| Crystal | System | Method | Remark | ¹⁷O quadrupolar coupling constant C_Q [MHz] |
|---|---|---|---|---|
| a-InGaZnO$_{4}$ | O atom (bonded to 2 In, 1 Ga and 1 Zn; 3.44 Å from the defect) at an O vacancy (charge 0; the missing O was bonded to 2 In and 1 Ga; nearest metals Ga at 1.7 Å, In at 1.9 Å, In at 2.7 Å, In at 3.5 Å and In at 3.6 Å) | LAK on r²SCAN geometries | such values missed their lab check; a learned potential made the glass | 2.14 |